Calculated properties

Within r2SCAN+D3(BJ), In8AlGaP4Sb6 (space group C2) (remark: doubtful: it includes the strain energy of another functional's geometry) is found to have a mixing enthalpy with respect to Imm2 In4AlP2Sb3 and Imm2 In4GaP2Sb3 of 0.256 meV per atom.